{"compound": "a-In-Zn-O (cation ratio In:Zn = 2:1)", "system": "Zn atom (bonded to 4 O at 1.87 to 2.33 Å), undefected host, quenched structure no. 1", "method": "LAK on r2SCAN geometries", "remark": "such values missed their lab check; a learned potential made the glass", "C_Q (e²qQ/h) of ⁶⁷Zn [MHz]": 36.2}
{"compound": "the gas-phase reaction PH2(hmds) → PH + SiMe3(NHSiMe3)", "system": "hmds: bis(trimethylsilyl)amido", "method": "PBE0-D3(BJ)", "imaginary frequency of the transition state (absolute value) [cm^-1]": 1480, "breaking P-H bond length in the transition state [angstrom]": 1.574, "breaking P-N bond length in the transition state [angstrom]": 1.956, "r‡(N···H), forming [angstrom]": 1.289}